| Compound | Space group | System | Theory | Remark | Result |
|---|---|---|---|---|---|
| sinoite (disilicon dinitride oxide) | - | silicon-site iron (FeSi), total magnetic moment 3 μB for q = +1 and 4 μB for q = 0 | r2SCAN | the spin is unsure | mass-weighted displacement ΔQ between the charge states (+1/0) 1.19 amu^½ Å; largest displacement of an atom between the charge states (+1/0) 0.11 Å |
| α-cristobalite SiO2(101) with 4.9 single silanols per nm² | - | reaction O-ZrCl(OH)2* + H2O → O-Zr(OH)3* + HCl (co-reactant's ligand exchange; following O-H* + ZrCl4 → O-ZrCl3* + HCl and then O-ZrCl3* + H2O → O-ZrCl2(OH)* + HCl and then O-ZrCl2(OH)* + H2O → O-ZrCl(OH)2* + HCl; the grafted Zr is bonded to one O and one OH of the surface), 1.63 nm² cell | rev-vdW-DF2//r²SCAN+rVV10 | r2SCAN+rVV10 missed its lab check on barriers; the saddle may be that of another motion | activation barrier (from the adsorbed state) 0.76 eV; transition-state energy (relative to the separated reactants) 0.07 eV; reverse barrier (from the adsorbed products) 0.09 eV; overall barrier (largest rise from any state to a later one, desorption included) 1.03 eV |
| bixbyite-structure In2O3(111) surface hydroxylated with 3.4 bridge-bonded OH per nm² | - | reaction O-H* + SnCl4 → O-SnCl3* + HCl (first ligand exchange), cell cross-section 1.78 nm² parallel to the surface | r²SCAN+rVV10 | - | zero-point correction to the activation barrier (from the adsorbed state) -0.08 eV; zero-point correction to the transition-state energy (relative to the separated reactants) -0.05 eV; zero-point correction to the adsorption energy before reaction 0.03 eV; zero-point correction to the reaction energy (from the separated reactants to the separated products) -0.07 eV |
| fluorinated monoclinic HfO2(-111), with 18.3 F per nm² | - | C atom (bonded to 4 C) of intact adsorbed dicobalt hexacarbonyl tert-butylacetylene, coverage 0.76 per nm² | HSE06 ΔSCF on r²SCAN+rVV10 geometries | not checked against measurements; the surface is metastable, as it has a lower form; a bond of the surface opens; less sure, as electrons probably drifted into a level that the hole pulls down | core-level C 1s binding-energy shift (relative to C bonded to 4 C in gaseous CCTBA) 0.15 eV |
| YAl3N4 | Cm | lithium interstitial (Li_i), chemically ordered alloy | DD-RSH-CAM | a lower state may be missing; this method missed its lab check | highest stable charge 1 e; lowest stable charge 0.00 e |
| SiBr2CH3* dissociating to CH3* + SiBr2* on Mo/Si-terminated tetragonal MoSi2 (110) | - | - | optB88-vdW//rev-vdW-DF2 | the same calculation in rev-vdW-DF2 missed its lab check | activation barrier from the adsorbed reactant 1.59 eV |
| indium monophosphide (InP) | - | vacancy–phosphorus complex (VIn–PIn), charge 0, spin 1/2, about Cs symmetry, nucleus: P with 3 In at 2.55 to 2.56 Å, with the most spin | DD-PBE0 on HSE06 geometries | a lower, rearranged state exists; the isotropic part lacks core polarization | isotropic ³¹P hyperfine coupling a 229 MHz; axial ³¹P hyperfine coupling b (A∥ = a + 2b) 220 MHz |
| 4H-SiC(0001)–H (one H per topmost Si) after Br substitution at 12.2 sites per nm² | - | simulation cell with a 0.98 nm² cross-section parallel to the surface | r²SCAN+rVV10 | a rebuilt layer, which a real surface needn't reach; from a provisional projection; on the hexagonally stacked one of this polytype's two terraces | mean Br-Si ICOHP (added Br bonded to 1 Si) -7.22 eV; mean Br-Si bond order ICOBI (added Br bonded to 1 Si) 0.95 |
| Pt(111), with a quarter layer of O in fcc hollows (2×2) | - | C atom (in C9H15Pt; bonded to 2 H and C, and to Pt of the surface) of the adsorbed product of the step Pt(MeCp)Me3 → C9H15Pt* + H* (Pt(MeCp)Me3 dissociates at a C-H bond of the ring's methyl), coverage 0.94 per nm² | r²SCAN ΔSCF on r²SCAN+rVV10 geometries | its lab check passed, but had no case like this; the program warned about the relaxation's electronic state; the product may have lower forms | core-level C 1s binding energy (from the Fermi level, calibrated to one measured line) 283.58 eV |
| excess boron atom in a-TiN | - | in one cell, at the most stable site, with nearby atoms N 1.48, Ti 2.23, Ti 2.43, Ti 2.44, Ti 2.48, Ti 2.58, Ti 2.63, Ti 2.67, Ti 2.83 Å away | r2SCAN | a learned potential made the glass | vibrational frequency of B in the fixed host (lowest of three modes) 364 cm⁻¹; vibrational frequency of B in the fixed host (middle of three modes) 469 cm⁻¹; vibrational frequency of B in the fixed host (highest of three modes) 818 cm⁻¹ |
| 2H-stacked MoSe2 (P63/mmc) in which carbon substitutes for 2.08% of the selenium atoms (impurity density 6.7×10²⁰ cm⁻³) | - | bulk layered compound, periodic impurities in the neutral charge state, lattice vectors from r2SCAN+rVV10 before doping, SOC off | r²SCAN on r²SCAN+rVV10 geometries | not checked against measurements | calculated band gap of the undoped host 0.998 eV |
| Rh(CH2CHCH2)3 adsorbed on Rh(111) already carrying 5.7 NH adsorbates per square nanometre | - | 1.57 nm² of surface per periodic cell | RPBE//rev-vdW-DF2 | the same calculation in rev-vdW-DF2 missed its lab check on clean surfaces; an adsorbed state may be short-lived; it may split as it lands; it binds differently on the clean surface | change in adsorption energy from the clean surface (positive if weaker) -0.19 eV |